Relaxed structures from a DFT study of the aqueous cleavage of the Si-N bond of Si(NHSiH3)2(NH2)-NH2 (a cluster model of silicon nitride) by water (helped by NH3); 3 further explicit waters

They can include metastable forms and fragments. Learned potentials proposed many of the starting structures.

The reactants' complex (23 H, 5 N, 4 O and 3 Si atoms, singlet), relaxed in B3LYP-D4 in a continuum of water:
35
pbc="F F F"
N 0.627 1.45 -1.06
Si 1.022 -0.234 -0.964
N 0.292 -1.014 0.383
Si 1.025 -1.331 1.914
N 2.732 -0.273 -0.735
Si 3.822 -1.596 -0.951
N 0.406 -1.068 -2.349
O -2.27 2.093 1.467
N -2.929 -0.527 2.047
O -2.459 -0.72 -2.029
O -2.482 1.96 -1.221
O 0.496 2.571 1.501
H 1.232 2.018 -1.655
H -0.346 1.676 -1.283
H -0.676 -1.316 0.279
H -0.025 -1.852 2.825
H 2.118 -2.336 1.833
H 1.614 -0.105 2.516
H 3.159 0.619 -0.481
H 3.009 -2.825 -1.115
H 4.686 -1.438 -2.153
H 4.722 -1.751 0.22
H 0.633 -0.685 -3.267
H 0.512 -2.083 -2.375
H -2.463 1.14 1.719
H -1.301 2.219 1.582
H -3.866 -0.605 2.449
H -2.936 -1.069 1.179
H -2.296 -1.01 2.688
H -1.495 -0.864 -2.183
H -2.517 0.22 -1.744
H -3.22 2.514 -1.515
H -2.455 2.051 -0.229
H 0.633 2.167 0.598
H 0.997 2.003 2.105

The products' complex (23 H, 5 N, 4 O and 3 Si atoms, singlet), relaxed in B3LYP-D4 in a continuum of water:
35
pbc="F F F"
N 1.012 1.159 1.531
Si 0.039 1.033 0.103
N 1.019 0.324 -1.105
Si 0.97 0.651 -2.799
N -0.603 2.503 -0.533
Si -2.254 2.871 -0.886
N 0.605 -3.277 -1.482
O 1.686 -1.569 2.091
N -2.625 0.734 2.683
O -1.272 0.113 0.479
O 3.149 -1.793 -0.229
O -0.62 -2.582 0.898
H 0.546 1.504 2.372
H 1.904 1.646 1.435
H 1.696 -0.391 -0.817
H 1.484 2.004 -3.148
H 1.823 -0.356 -3.48
H -0.408 0.559 -3.348
H 0.063 3.253 -0.725
H -2.293 4.212 -1.522
H -3.11 2.905 0.33
H -2.86 1.882 -1.814
H 0.687 -4.269 -1.714
H 0.181 -2.819 -2.292
H 0.873 -2.019 1.755
H 1.478 -0.606 1.977
H -2.459 0.077 3.449
H -2.368 1.662 3.028
H 1.554 -2.906 -1.392
H -1.8 0.349 1.33
H -3.635 0.752 2.523
H 3.99 -1.329 -0.104
H 2.697 -1.743 0.651
H -0.216 -2.869 0.025
H -0.932 -1.665 0.729

An intermediate (23 H, 5 N, 4 O and 3 Si atoms, singlet), relaxed in B3LYP-D4 in a continuum of water:
35
pbc="F F F"
N -0.457 0.458 1.665
Si 0.723 0.062 0.396
N 2.422 -0.171 0.829
Si 3.689 0.98 0.935
N 0.233 -0.294 -1.283
Si 0.626 -1.787 -2.066
N 0.897 1.87 -0.009
O 0.394 -1.737 0.686
N -2.171 -2.463 0.575
O -1.319 3.123 -0.917
O -2.876 1.439 0.653
O -2.663 -0.431 -1.354
H -0.62 -0.263 2.365
H -0.305 1.344 2.147
H 2.713 -1.127 1.027
H 4.914 0.272 1.4
H 3.419 2.085 1.897
H 4.028 1.639 -0.359
H 0.289 0.51 -1.907
H -0.379 -2.858 -1.84
H 1.965 -2.341 -1.734
H 0.626 -1.515 -3.533
H 1.14 2.471 0.781
H 1.578 2.076 -0.742
H -1.126 -2.231 0.682
H 0.814 -2.091 1.482
H -2.549 -1.818 -0.154
H -2.299 -3.436 0.283
H -2.665 -2.31 1.459
H -1.433 2.86 -1.842
H -0.481 2.622 -0.599
H -2.475 2.147 0.096
H -2.063 1.012 1.052
H -2.91 0.252 -0.685
H -1.677 -0.346 -1.389

An intermediate (23 H, 5 N, 4 O and 3 Si atoms, singlet), relaxed in B3LYP-D4 in a continuum of water:
35
pbc="F F F"
N -1.806 0.911 -0.345
Si -0.056 0.865 -0.137
N -0.047 1.613 1.501
Si 0.834 1.126 2.883
N 0.979 2.065 -0.871
Si 1.608 3.441 -0.047
N -0.081 -0.057 -2.061
O -1.68 -2.659 -1.991
N 1.778 -2.525 -1.093
O -2.823 -1.628 0.271
O -0.698 -2.361 1.929
O 0.638 -0.559 0.42
H -2.189 1.021 -1.283
H -2.303 1.54 0.283
H -0.705 2.375 1.664
H 2.264 0.846 2.587
H 0.309 -0.092 3.572
H 0.787 2.223 3.892
H 1.214 2.012 -1.86
H 2.554 3.138 1.058
H 2.38 4.213 -1.066
H 0.577 4.367 0.493
H 0.861 -0.286 -2.388
H -0.488 0.556 -2.772
H -2.365 -2.761 -2.668
H -0.621 -0.934 -2.08
H 2.275 -3.158 -0.461
H 1.06 -3.084 -1.561
H 2.449 -2.248 -1.814
H -2.163 -2.344 -1.185
H -2.49 -0.704 0.085
H -0.732 -2.058 2.849
H -2.194 -1.964 0.948
H -0.184 -1.66 1.448
H 1.056 -1.228 -0.203
